Computed values

When GdNiSb (gadolinium nickel antimonide) (P63/mmc) is calculated with r²SCAN, the volume is 21.5 Å³ per atom.

We ran r2SCANh on Ca2LaH7 (R3m) and found that its volume is 12.7 Å³ per atom.

When Ba5Au4P5 (barium gold phosphide) (R-3m) (ISPIN = 1) is calculated with GGA-PBE, the theoretical band gap is 0.00 eV.

When thallium monosulfide (TlS) (P21/c) is calculated with r2SCAN+rVV10, the net moment is 0.00 μB per atom.

When MAX-phase V2GaC is calculated with r²SCAN, the volume is 11.8 Å³ per atom.

When aluminum trifluoride (AlF3) (Cmmm) is calculated with r²SCAN, the shear modulus is 49.1 GPa and the Young's modulus is 124 GPa.

We ran HSEsol on RbTl4F5 (rubidium thallium fluoride) (I4/mmm) and found that its net moment is 0.00 μB per atom.

We ran two-component LDA on TaCoP (tantalum cobalt phosphide) (Pnma) and found that its positron lifetime in the perfect crystal is 100 ps.

When Be2CoO3 (Cmc21) is calculated with r2SCAN+U, the volume is 8.2 Å³ per atom.

We ran r2SCAN+U on FeVO3 (iron vanadium oxide) (R32) and found that its energy of formation is -2.09 eV per atom.

When intermetallic Ta3Ni4Rh2Ga3 (I4/mmm) is calculated with r²SCAN, the theoretical band gap is 0.00 eV.

We ran PBE+U on SnVCl4 (I212121) and found that its largest atomic moment is 2.51 μB, its magnetisation is 0.00 T and its lead of parallel spins over the best other order is -8 meV per magnetic atom.

We ran r²SCAN on NbNi4Be2Si2 (niobium nickel beryllium silicide) (I4/mmm) and found that its energy of formation is -0.51 eV per atom.

We ran r²SCAN on Ni3Tl2S2 (P63mc) and found that its energy of formation is -0.25 eV per atom.

We ran r²SCAN on niobium iron antimonide (NbFeSb) (P63mc) and found that its largest atomic moment is 1.74 μB, its magnetisation is 0.00 T and its lead of parallel spins over the best other order is -74 meV per magnetic atom.

When TlGaSn2Se6 (thallium gallium tin selenide) (P1) is calculated with r²SCAN, the energy of formation is -0.52 eV per atom.

When KGeO(PO4) (Pna21) is calculated with HSEsol, the energy of formation is -2.23 eV per atom.

When SmHoIn2O6 (samarium holmium indium oxide) (Amm2) (gap: HSE06, wavelength: 589, thickness: 500) is calculated with an independent-particle absorption spectrum (PBE, shifted to HSE06's gap), the Abbe number is 37.1.

We ran GGA-PBE on AgGaSeS (I212121) and found that its volume is 23.8 Å³ per atom.

When Ru4Pt5Sb (ruthenium platinum antimonide) (Cmmm) is calculated with r²SCAN, the volume is 15.1 Å³ per atom.

We ran r2SCAN+U on Li4Fe3CrO8 (lithium iron chromium oxide) (R-3m) and found that its density is 4.32 g/cm³ and its energy above competing phases is 19 meV/atom.

When B-type dysprosium(III) oxide is calculated with r²SCAN, the energy of formation is -3.88 eV per atom. Experimentally, Dy2O3 (Ia-3) has a formation enthalpy of -1865 kJ/mol (from heat of combustion of Dy metal).

We ran HSE on lithium metaphosphate (LiPO3) (C2221) and found that its theoretical least direct gap is 7.83 eV and its density is 2.35 g/cm³. In experiments on LiPO3 (monoclinic, P2/c), the density is 2.461 g/cm³.

We ran r²SCAN on Ni3CoO4 (nickel cobalt oxide) (Pm-3m) and found that its largest atomic moment is 2.54 μB and its magnetisation is 0.00 T.

We ran r2SCAN+D4 on Ag2HgS2 (silver mercury sulfide) (C2/m) and found that its net moment is 0.00 μB per atom.

We ran HSE on NaAsTe2 (R-3m) and found that its theoretical band gap is 1.21 eV.

We ran r2SCAN+U on WMoF6 (tungsten molybdenum fluoride) (P4/mmm) and found that its largest atomic moment is 1.74 μB, its magnetisation is 0.00 T and its lead of parallel spins over the best other order is -103.1 meV per magnetic atom.

We ran r2SCAN+U on NiMnF6 (nickel manganese fluoride) (R-3) and found that its density is 4.12 g/cm³ and its energy above competing phases is -76 meV/atom.

When Hf2VCo5B2 (hafnium vanadium cobalt boride) (P4/mbm) is calculated with r²SCAN, the largest atomic moment is 0.90 μB, the magnetisation is 0.35 T, the size of the spin polarisation at Fermi level is 72 % and the lead of parallel spins over the best other order is 13.4 meV per magnetic atom.

We ran r2SCAN+U on UPuCl8 (uranium plutonium chloride) (I-4) and found that its energy of formation is -2.08 eV per atom.

When Pr2NiO4 (I4/mmm) is calculated with r2SCAN+U (remark: 4f levels left out), the theoretical least direct gap is 2.21 eV.

When NaSnP (sodium tin phosphide) (P63mc) is calculated with optB86b-vdW, the density is 3.66 g/cm³ and the energy above competing phases is 31 meV/atom.